Calculated properties

| compound | space group | case | method | remark | result |
|---|---|---|---|---|---|
| Cu4Ag4Pt3Ru3 | P-1 | - | HSE06 | - | formation energy 0.13 eV/atom |
| NiTaGe(010) | Pnma | 5.6 Å film | LDA | - | work function 4.75 eV |
| Ti6C2N | P42/mnm | - | PBEsol | - | elastic constant C33 411.5 GPa; elastic constant C44 113.8 GPa; Poisson's ratio (Hill average) 0.252; longitudinal speed of sound in a polycrystal 8.761 km/s; transverse speed of sound in a polycrystal 5.047 km/s; elastic Debye temperature 717.7 K |
| AlZnY2(110) | P4/mmm | 10.0 Å film | r2SCAN | - | surface energy 1.18 J/m2 |
| YMg5Ca2(100) | I4/mmm | 13.3 Å film | LDA | doubtful: it includes the strain energy of another functional's geometry | surface energy 0.77 J/m2 |
| CaCuBi | P4/nmm | (001) surface, 13.8 Å film | LDA | - | surface energy 0.51 J/m2 |
| RhSrGe3 | I4mm | neutral Ge-on-Rh antisite, 25-atom cell, from the pure elements | PBEsol | - | formation energy 1.73 eV |
| In5Al2P7 | P1 | Mg substituting for In (site 3 of 5), 1 in 10 | HSE06 | - | substitution energy 0.61 eV |
| ordered MnAs0.5Sb0.5(11-20) | P-6m2 | 5.6 Å film | v2-sregTM | - | net magnetic moment 1.79 μB/atom |
| Al2Ga2P3Sb | P3m1 | neutral vacancy on the Sb sublattice, 32-atom cell | LDA | doubtful | net spin moment of the cell 0.000 μB; largest spin moment on one atom 0.000 μB |
| SnAl5CaBa4 | P-6m2 | neutral vacancy on the Ba sublattice (14-fold site), 33-atom cell | r2SCAN | - | density of states within about 0.4 eV of the Fermi level 0.425 states/eV per atom |
| Al6GaZn5Hf4 | Cm | close pair | r2SCAN | doubtful: the average over energy may be far from the value at the Fermi level itself, and can even change the other way | density of states within about 0.4 eV of the Fermi level 0.257 states/eV per atom |
| NiNbGe(010) | Pnma | 7.5 Å film | PBEsol | - | work function 4.58 eV |
| SnGeSSe | Pm | neutral vacancy on the S sublattice (site 4 of 4), 32-atom cell, from the pure elements | HSE06 | doubtful: it includes the strain energy of another functional's geometry | formation energy 1.48 eV |
| Rh5RuY6 | Cmmm | - | PBEsol | - | elastic Debye temperature 286.2 K |
| Yb2PdIr3 | R-3m | - | r2SCAN | doubtful: two programs disagree under PBEsol | formation energy -0.79 eV/atom |
| Ti3TaNb3C7 | R3m | Cl substituting for C (site 5 of 7), 14.3% Cl | r²SCAN+SOC | - | density of states within about 0.4 eV of the Fermi level 0.367 states/eV per atom |
| HgSe | - | free-standing 2D crystal | r²SCAN+rVV10 | - | electron affinity 4.04 eV |
| Ti5Rh4Pd | P4/mmm | (101) surface, 11.5 Å film | r2SCAN | - | surface energy 2.21 J/m2 |
| VTiO4 | Pmc2_1 | - | r2SCAN | - | largest spin moment on one atom 1.025 μB |
| Cs3Ag2Cl3Br2 | I4/mmm | (100) surface, 5.1 Å film | PBEsol | - | surface energy 0.13 J/m2 |
| MoTi2HfN4 | P-3m1 | - | r²SCAN+SOC | - | computed band gap 0.00 eV |
| Rb2P3 | Fmmm | neutral P vacancy (site 2 of 2), 30-atom cell | PBEsol | - | net spin moment of the cell 1 μB; largest spin moment on one atom 0.181 μB |
| In6PAs2Sb3 | P3m1 | C substituting for P, 1 in 4 | HSE06 | doubtful: it includes the strain energy of another functional's geometry | substitution energy 3.85 eV |
| In3As2Sb(110) | Cmc2_1 | 4.3 Å film | r2SCAN | - | electron affinity 3.40 eV |
| PtZrSi2(001) | Cmcm | 5.9 Å film | MACE-MPA-0 (machine-learned potential) | - | surface energy 1.49 J/m2 |
| Pd3AgZn | C2/m | neutral C interstitial, 30-atom cell, from the pure elements | r²SCAN+D3(BJ) | - | formation energy 1.96 eV |
| Al3Ga2As3Sb2 | I-4m2 | - | LDA | - | computed band gap 0.65 eV |
| L21 AlCo2Ti | - | Cr-for-Co substitution, 1 in 16 | r2SCAN | - | substitution energy 1.31 eV |
| RuTi2B2(100) | P4/mbm | 8.7 Å film | mBEEF | doubtful: it includes the strain energy of another functional's geometry | surface energy 3.66 J/m2 |
| Ga2TiF8 | C2/m | - | r2SCAN | - | formation energy -3.03 eV/atom |
| Ta3Te4(0001) | P6_3/m | 5.3 Å film | HSE06 | - | density of states within about 0.2 eV of the Fermi level 0.330 states/eV per atom |